Calculated properties

r2SCAN predicts that an O atom (bonded to 2 In and 1 Ga; 3.64 Å from the defect) at an O vacancy (charge +2; the missing O was bonded to 1 In and 1 Ga; nearest metals In at 2.4 Å, Ga at 2.5 Å, In at 3.0 Å, Ga at 3.3 Å and Zn at 3.3 Å) in low-density a-InGaZnO₄ (ρ = 4.75 g/cm³) (remark: such values missed their lab check; a learned potential made the glass; includes a lasting rearrangement of the glass) has an oxygen-17 quadrupolar coupling C_Q of 5.40 MHz and an asymmetry parameter of the nuclear quadrupole interaction of 0.70.